[r2SCAN meta-GGA] HoAl3 (R-3m, #166): orbital-resolved DOS at EF for Ho 5d (eV⁻¹ per Ho atom) = 0.40, orbital-resolved DOS at EF for Al 3p (eV⁻¹ per Al atom) = 0.18